formula	method	remark	log10 of the high-pressure-limit rate constant (cm³ molecule⁻¹ s⁻¹) at 100 °C	log10 of the high-pressure-limit rate constant (cm³ molecule⁻¹ s⁻¹) at 200 °C	log10 of the high-pressure-limit rate constant (cm³ molecule⁻¹ s⁻¹) at 300 °C	log10 of the high-pressure-limit rate constant (cm³ molecule⁻¹ s⁻¹) at 400 °C
gas-phase oxidative addition of NH3 to Co(CO)3 to form CoH(NH2)(CO)3	transition-state theory with Eckart tunneling on CCSD(T)//ωB97X-D3(BJ)	the same calculation in ωB97M-V missed its lab check on rates; a large T1 diagnostic; may be far slower at low pressure; its basis overbinds saddles with such heavy atoms, so the barrier is probably too low	-20.9	-19.2	-18.0	-17.2
gas-phase abstraction reaction of H atoms with ReCl5 to give ReCl4 and HCl	transition-state theory with Eckart tunneling on PW6B95-D3(BJ)//ωB97X-D3(BJ)	not checked against measurements; strong spin-orbit coupling is left out	-11.4	-11.3	-11.1	-11.0